Calculated properties

iron monoaluminide (Pm-3m) | DFT-LDA | total magnetic moment per atom 0.37 μB/atom
LiMgPdHg (F-43m) | DFT (PBE) | bulk modulus B0 72 GPa
GdYN2 (P4/mmm) | SevenNet-0 (machine-learned potential) | arithmetic mean of the Voigt and Reuss shear moduli 84.60 GPa | isotropic Young's modulus in the Voigt–Reuss–Hill (VRH) scheme 213.2 GPa | elastic stiffness c11 259.2 GPa | elastic stiffness c12 90.04 GPa | elastic stiffness c13 91.50 GPa | elastic stiffness c33 266.7 GPa
(100)-oriented Cu2Zn surface (C2/m), 11.8 Å thin film | DFT (PBE) | E_surf 1.29 J m⁻²